Calculated properties

1. cubic GaAs, gallium vacancy defect adjacent to an oxygen atom occupying an arsenic lattice site, charge -1, spin 1/2, about Cs symmetry, nucleus: As with 4 Ga at 2.45 to 2.47 Å, 4.16 Å from the atom with the most spin, mean of 2 alike, the lower in isotropic coupling's size of 2 such: PBEsol on HSE06 geometries (remark: rough, as it's sensitive to the k-mesh) ⁷⁵As nuclear quadrupole coupling constant 9.56 MHz